DFT results

Formula; Symmetry; Theory; Atomic volume [Å³ per atom]
double perovskite Ba2ScNbO6; Fm-3m; DFT-PBE; 14.2